AcCuSeO<sub>6</sub> (#149) by DFT (r2SCAN) (remark: without LO-TO splitting) => highest phonon wavenumber at q = 0 (without LO–TO splitting) 714 cm-1
zinc blende MgS by DFT (PBEsol) => static relative permittivity 6.7; vs lab value: MgS (rock salt, Fm-3m): static permittivity 11
Ir (#166) by rev-vdW-DF2 => lowest zone-center optical phonon frequency (negative if imaginary) 100.0 cm-1
Sr<sub>2</sub>Ag<sub>2</sub>S<sub>2</sub>Se (#12) by DFT (PBEsol) (remark: doubtful) => static relative permittivity 13.6
YScAu<sub>2</sub>Ge<sub>2</sub> (#156) by MACE-MPA-0 (machine-learned potential) => polycrystalline shear modulus in the Voigt-Reuss-Hill approximation 39.31 GPa, VRH-averaged elastic modulus E 102.1 GPa, elastic tensor component C<sub>11</sub> 148.8 GPa, elastic tensor component C<sub>12</sub> 85.67 GPa, elastic tensor component C<sub>13</sub> 51.12 GPa, elastic tensor component C<sub>33</sub> 110.0 GPa
ordered CaAs<sub>0.25</sub>P<sub>2.75</sub> (#1), +2% biaxial strain parallel to (100), zero out-of-plane strain by DFT (PBEsol) => calculated min. direct gap 1.044 eV
ordered ZrTa<sub>0.5</sub>Nb<sub>0.5</sub>Ge (#71), -3% (001) biaxial strain by hybrid DFT (HSE06) => lowest zone-center optical phonon frequency (negative if imaginary) 129.3 cm-1
TiCoSi (P4/nmm), at 15 GPa by BEEF-vdW => lowest zone-center optical phonon frequency (negative if imaginary) 177.7 cm-1
CsGaNH (#156) by DFT (PBEsol) => elastic tensor component C<sub>13</sub> 22.42 GPa, elastic tensor component C<sub>33</sub> 103.6 GPa, elastic tensor component C<sub>44</sub> 35.74 GPa, VRH Poisson's ratio 0.215, longitudinal sound velocity v<sub>l</sub> (polycrystalline) 4.718 km/s, transverse sound velocity v<sub>t</sub> of the polycrystalline aggregate 2.843 km/s
Cs<sub>2</sub>RbRhCl<sub>6</sub> (#225), strained +4.5% in shear between [110] and [001] by hybrid DFT (HSE06) => calculated energy band gap 3.50 eV
Ba<sub>3</sub>La<sub>4</sub>O<sub>9</sub> (#155) by DFT-LDA => average electron effective mass 0.54 mₑ
ordered K<sub>0.25</sub>Rb<sub>0.25</sub>Li<sub>0.5</sub>I (#38) by TASK (remark: doubtful) => harmonic mean of the directional hole effective masses 1.136 mₑ
BaPdGe<sub>2</sub> (#166) by DFT (PBEsol) => ΔH<sub>f</sub> -0.68 eV/atom
Li<sub>3</sub>BiSe<sub>4</sub> (#65) by hybrid DFT (HSE06) => D(E) averaged from about 0.2 eV below to about 0.2 eV above E<sub>F</sub> 0.161 states/eV per atom
HfZn<sub>3</sub> (#221) by MACE-MPA-0 (machine-learned potential) => atomic volume 16.5 Å^3/atom
CaAlSi (P4/nmm) by DFT (PBEsol) => elastic tensor component C<sub>33</sub> 99.12 GPa, elastic tensor component C<sub>44</sub> 38.30 GPa, isotropically averaged Drude plasma energy 4.419 eV, ħω_p,ab 4.865 eV, bare c-axis plasma frequency ω<sub>p</sub>,c 3.352 eV, product of resistivity and electron mean free path, averaged over directions 13.29 10⁻¹⁶ Ω m²